Task: estimate the PET-MAD-S 1.6+D3(BJ) (machine-learned potential) result for As2 Ga3 P1 (P6₃mc).
Answer: ΔE relative to the P3m1 ordered structure (17% unlike pairs) 1.503 meV atom⁻¹

Task: estimate the HSE06 result for GaAl2N3 (P63mc) (remark: doubtful: it includes the strain energy of another functional's geometry).
Answer: ΔE relative to the P3m1 ordered structure (17% unlike pairs) 0.719 meV atom⁻¹

Q: What does r²SCAN give for ordered Mg₀.₅Zn₀.₅O (P3m1) (P3m1 configuration, 50% heteroatomic pairs) (remark: doubtful: it includes the strain energy of another functional's geometry)?
A: The ΔE relative to the P3m1 ordered structure (17% unlike pairs) is -3.983 meV atom⁻¹.

Q: What does PET-OMAD-S+D3(BJ) (machine-learned potential) give for ordered Ga₀.₅Al₀.₅N (P3m1) (P3m1 configuration, 50% heteroatomic pairs)?
A: The ΔE relative to the P3m1 ordered structure (17% unlike pairs) is 0.102 meV atom⁻¹.

Q: What does PBEsol give for Ga2AlN3 (P63mc)?
A: The ΔE relative to the P3m1 ordered structure (17% unlike pairs) is 1.319 meV atom⁻¹.

Task: estimate the PET-OMat-S (machine-learned potential) result for ordered GaP₀.₅As₀.₅ (P3m1) (P3m1 configuration, 33% heteroatomic pairs).
Answer: ΔE relative to the P3m1 ordered structure (17% unlike pairs) 0.169 meV atom⁻¹

Q: What does revTPSS give for the yttrium scandium aluminum nitride YSc₃Al₂N₆ (P3m1) (P3m1 configuration, 8% heteroatomic pairs) (remark: doubtful: it includes the strain energy of another functional's geometry)?
A: The ΔE relative to the P3m1 ordered structure (17% unlike pairs) is 2.296 meV atom⁻¹.